First-principles data

We ran r2SCAN on RbGe$_{3}$As$_{3}$ in Pnma, #62 and found that its enthalpy of formation is -0.26 eV/atom.